Formula	Case	Functional	Remark	Result
titanium on the Ru sublattice at the Σ3 (112)[1-10] symmetric tilt grain boundary in RuAl with the CsCl structure	number of solute atoms per unit GB area = 4.59 nm⁻²	r²SCAN	the solute changed the boundary's structure	closest Ti-Ru approach 2.43 Å; closest Ti-Al approach 2.59 Å; Q_Bader of solute Ti 1.27 e; Δδn (normal expansion, relative to clean GB) 0.07 Å
Ti guest atoms at the symmetric (10-13)[1-210] tilt boundary of hcp Ru	substitutional at Ru site, 1.5 solute atoms/nm²	r²SCAN	-	closest Ti-Ru approach 2.71 Å; Q_Bader of solute Ti 1.47 e; Δδn (normal expansion, relative to clean GB) 0.02 Å